First-principles data

Crystal; System; Functional; Bader charge of the Ti atom [e]; Total Bader charge of the ligands [e]; Outward displacement of the Ti atom [Å]; Length of the Ti atom's shortest bond to the surface [Å]; Number of the Ti atom's remaining bonds to the surface
bare anatase TiO2(101); top Ti atom (originally bonded to 5 O) carrying 1 acac (the surface has 1 H on its O atoms), 1.55 nm² cell; r2SCAN+rVV10; 2.35; -0.57; 0.22; 1.83; 5